DFT results

r2SCAN run on Ti₅VC₅ [C2/m], (010) face finished: E_vac − EF = 3.91 eV
r2SCAN run on Ta₄NiAl [P4/mcc], (100) face, spin polarization neglected finished: E_vac − EF = 4.26 eV
r2SCAN run on Nb₂Co [I4/mcm], (103) face, spin polarization neglected finished: E_vac − EF = 3.97 eV
r2SCAN+rVV10 run on GdPt₂Si₂ [P4/nmm], (112) face finished: E_vac − EF = 4.27 eV